Calculated properties

Q: What does HSE06 give for β1-Cu3Al [Fm-3m] (-1% uniaxial strain along [001])?
A: The volume per atom is 12 Å3/atom.